Simulation summary

According to PBEsol, ordered In0.5Al0.5N (Cm, #8) has a lattice constant a of 12.18 Å, a lattice constant b of 3.303 Å and a c of 7.919 Å.